1. Ru(0001), with a quarter layer of O in hcp hollows (2×2), surface Ru atom (bonded to 9 Ru, and to C of the adsorbate; 1.2 Å below the adsorbate-free surface's top heavy atom; one of 2 alike) beside reacted GaMe3 (split into CH3Ga (on Ru) and 2 × CH3 (on Ru)), coverage 0.99 per nm²: PBEsol ΔSCF on r2SCAN+rVV10 geometries (remark: its lab check passed, but had no case like this; other products may be lower) core-level Ru 3d5/2 binding energy (from the Fermi level, calibrated to one measured line) 279.66 eV, core-level Ru 3d5/2 binding-energy shift (relative to the substrate's own line) -0.33 eV
2. bare RuAl(110) surface, surface Ru atom (bonded to 6 Al and 4 Ru, and to N of the adsorbate; 0.1 Å above the adsorbate-free surface's top heavy atom) beside reacted Sn(NMe2)4 (split into C6H18N3Sn (on Al and Ru) and C2H6N (on Al and Ru)), coverage 1.00 × 10¹⁴ cm⁻²: r2SCAN ΔSCF on r2SCAN+rVV10 geometries (remark: its lab check passed, but had no case like this; its calibration, in a metal, may not carry over; other products may be lower) core-level Ru 3d5/2 binding energy (from the Fermi level, calibrated to one measured line) 278.73 eV